With RPBE//rev-vdW-DF2, we obtain for adsorbed Ru(chd)(CO)3 → adsorbed Ru(cyclo[CH2CHCHCHCHCH])(CO)3 + adsorbed H on Ru(10-15) pre-covered by CO at 5.9 nm⁻² (1.69 nm² cell, chd: 1,3-cyclohexadiene) (remark: the barrier may be far too high, as the path may not begin at the reactant's lowest pose) a forward activation barrier from the adsorbed reactant of 2.26 eV.
With RPBE//rev-vdW-DF2, we obtain for SiFN(CH3)2* dissociation to N(CH3)2* + SiF* on Mo5Si3(110)-Si a forward activation barrier from the adsorbed reactant of 1.12 eV.
Calculations on the reaction MoCp2Cl2* → MoCpCl2* + (Cp)* on Mo(110) precovered with 14.3 Zn per nm² (surface cell area 1.75 nm²) with RPBE//rev-vdW-DF2 (remark: the path may rise further; only an estimate, as no saddle converged) yield a forward activation barrier from the adsorbed reactant of 1.76 eV and an E_a,app (from the gas-phase reactant) of 1.74 eV.
Calculations on the decomposition of surface-bound SiHF2 to surface-bound SiHF and F on Si-terminated ZrSi2(021) (c < a < b) with r2SCAN+rVV10//rev-vdW-DF2 (remark: the same calculation in rev-vdW-DF2 missed its lab check) yield a forward activation barrier from the adsorbed reactant of 1.09 eV.
With rev-vdW-DF2, we obtain for the reaction cyclo[C(CH2CH3)CH2CH2CH2CH]* → cyclo[C(CH2CH3)CH2CH2CHCH]* + H* on Al-terminated NiAl(100) (remark: this method missed its lab check) a forward activation barrier from the adsorbed reactant of 0.86 eV and an E_a,app (from the gas-phase reactant) of -0.85 eV.
With rev-vdW-DF2, we obtain for the reaction CoCp2* → Co(cyclo[CCHCHCHCH])(Cp)* + H* on Co/Si-terminated CoSi(100) precovered with 14.1 Si per nm² (surface cell area 1.56 nm²) (remark: this method missed its lab check on clean surfaces' barriers) a forward activation barrier from the adsorbed reactant of 0.57 eV, an E_a,app (from the gas-phase reactant) of -0.66 eV and a transition-state energy relative to that on the clean surface, both referenced to the gas phase of 0.55 eV.
Calculations on the reaction SiH3SiH2SiH2* → SiH3SiH2* + SiH2* on Si-terminated HfSi(210) (axes b < c < a) with RPBE//rev-vdW-DF2 (remark: an adsorbate has partly split; the saddle has no imaginary mode on a rigid slab) yield a forward activation barrier from the adsorbed reactant of 0.31 eV.
Calculations on the reaction AlH2(N(CH3)3)* → AlH(N(CH3)3)* + H* on Al/Cu-terminated θ-CuAl2(101) with rev-vdW-DF2 (remark: this method missed its lab check) yield a forward activation barrier from the adsorbed reactant of 0.18 eV.